compound; space group; theory; electron band mass [m0]
PtBa2H4; I4/mmm; LAK; 0.57
NiYLiSi; F-43m; r2SCAN; 0.66
CdZn4S5; R3m; HISS; 0.21
AlYTe3; P2_1/m; r2SCAN; 0.41
InCaP; P3m1; PBEsol; 0.30
Al2In2Te3S3; Cm; r2SCAN+rVV10; 0.59
CsO4I; I4_1/amd; LDA; 0.43
ordered Sr0.8Ba0.2Te; I4/mmm; r2SCAN; 0.38